Formula & Theory & Remark & Result \\
\hline
Ga24Ge5Te42Se29 glass & r2SCAN with HSE06's shift & a learned potential made the glass & refractive index (1550 nm) 3.439 \\
Sb15Ge14Se36S35 glass & r2SCAN with HSE06's shift & a learned potential made the glass; this method failed a lab check: Tauc gap, between like materials & calculated optical gap E_opt from Tauc extrapolation 1.70 eV \\
Ge31Si19Ga14Te36 glass & r2SCAN & a learned potential made the glass & zero-frequency dielectric constant 18.8 \\
N51B44Si5 glass (density 2.297 g/cm³) & r2SCAN & a learned potential made the glass & zero-frequency dielectric constant 6.68 \\
amorphous Si66Al34 oxynitride with 40% N & r2SCAN+rVV10 & a learned potential made the glass & dens. 2.855 g/cm3; Young's modulus 155 GPa; mean number of nearest neighbours around a cation 4.07; bond length averaged over all bonds 1.735 Å; per-atom formation energy -2.18 eV per atom \\
Ge40S50Te10 glass & r2SCAN+rVV10 & a learned potential made the glass & dens. 3.558 g/cm3; Young's modulus 24.2 GPa; mean coordination 2.76; bond length averaged over all bonds 2.345 Å; per-atom formation energy -0.188 eV per atom \\
amorphous Si20Ge18S62 & HSE06 & a learned potential made the glass & calculated gap without tail states 3.17 eV \\
93TiO2-7Bi2O3 glass (mol%) & r2SCAN with HSE06's shift & a learned potential made the glass & calculated optical gap E_opt from Tauc extrapolation 3.76 eV; refractive index (633 nm) 2.472 \\
As24Ge11.5Ga11S53.5 glass & HSE06 & a learned potential made the glass & calculated gap without tail states 2.50 eV \\
non-crystalline Ni44Ta31B18P7 & r2SCAN & a learned potential made the glass & dens. 11.78 g/cm3; mean coordination 11.6; bond length averaged over all bonds 2.556 Å; per-atom formation energy -0.292 eV per atom \\
77ZnO-23GeO2 glass (mol%) & r2SCAN+rVV10 & a learned potential made the glass & dens. 5.264 g/cm3; Young's modulus 83.8 GPa; mean number of nearest neighbours around a cation 4.24; bond length averaged over all bonds 1.936 Å; per-atom formation energy -1.63 eV per atom \\
Si0.63Al0.27B0.1O0.591N0.816 glass & r2SCAN & a learned potential made the glass & zero-frequency dielectric constant 7.37 \\
As41Ge27Te20S12 glass & r2SCAN with HSE06's shift & a learned potential made the glass & refractive index (1550 nm) 3.976 \\
Sb40Ge20Sn10Se30 glass & r2SCAN+rVV10 & a learned potential made the glass & dens. 5.658 g/cm3; Young's modulus 34.0 GPa; mean coordination 3.12; bond length averaged over all bonds 2.719 Å; per-atom formation energy -0.0399 eV per atom \\
64ZnO-20SnO2-16SiO2 glass (mol%) & r2SCAN with HSE06's shift & a learned potential made the glass & refractive index (633 nm) 1.925 \\
Sb35Ge7Se58 glass & r2SCAN & a learned potential made the glass & zero-frequency dielectric constant 23.9 \\
amorphous Al40.5La26Si18.5Ta15 oxide & a learned potential & - & dens. 4.713 g/cm3; number density (ρN) 72.56 atoms/nm³; mean cation co-ordination number 5.269 \\
amorphous Al55Si45 oxynitride with 15% N & r2SCAN & a learned potential made the glass & zero-frequency dielectric constant 6.78 \\
Ge41Te59 glass & r2SCAN with HSE06's shift & a learned potential made the glass & refractive index (1550 nm) 4.578 \\
71ZnO-29SiO2 glass (mol%) & r2SCAN with HSE06's shift & a learned potential made the glass & refractive index (633 nm) 1.791 \\
Hf0.85Lu0.09Sr0.06O0.758N0.758 glass & r2SCAN & a learned potential made the glass & zero-frequency dielectric constant 23.2 \\
55HfO2-45TiO2 glass (mol%) & r2SCAN & a learned potential made the glass & zero-frequency dielectric constant 23.2 \\
62.5ZrO2-25La2O3-12.5HfO2 glass (mol%) & r2SCAN with HSE06's shift & a learned potential made the glass & calculated optical gap E_opt from Tauc extrapolation 5.21 eV; refractive index (633 nm) 2.117 \\
Ge33S38Te29 glass & r2SCAN & a learned potential made the glass & zero-frequency dielectric constant 13.5 \\
amorphous Ti83Pb17 oxide & r2SCAN & a learned potential made the glass & zero-frequency dielectric constant 29.7 \\
Al0.53B0.39La0.08O0.673N0.551 glass & r2SCAN & a learned potential made the glass & zero-frequency dielectric constant 9.42 \\
Ge50P11Si8S31 glass & r2SCAN with HSE06's shift & a learned potential made the glass; this method failed a lab check: Tauc gap, between like materials & calculated optical gap E_opt from Tauc extrapolation 0.497 eV \\
Sb42Ge28Se30 glass & r2SCAN with HSE06's shift & a learned potential made the glass & refractive index (1550 nm) 4.850 \\
69.3HfO2-30.7Al2O3 glass (mol%) & r2SCAN+rVV10 & a learned potential made the glass & dens. 7.025 g/cm3; Young's modulus 153 GPa; mean number of nearest neighbours around a cation 5.59; bond length averaged over all bonds 1.990 Å; per-atom formation energy -3.50 eV per atom \\
Si0.9Al0.1O1.418N0.355 glass & r2SCAN+rVV10 & a learned potential made the glass & dens. 2.545 g/cm3; Young's modulus 112 GPa; mean number of nearest neighbours around a cation 4.03; bond length averaged over all bonds 1.668 Å; per-atom formation energy -2.52 eV per atom \\
68.9ZnO-21.9WO3-9.3Ga2O3 glass (mol%) & r2SCAN+rVV10 & a learned potential made the glass & dens. 5.848 g/cm3; Young's modulus 75.0 GPa; mean number of nearest neighbours around a cation 4.51; bond length averaged over all bonds 1.935 Å; per-atom formation energy -1.86 eV per atom \\
88.3ZnO-11.7Ga2O3 glass (mol%) & r2SCAN with HSE06's shift & a learned potential made the glass & refractive index (633 nm) 2.003 \\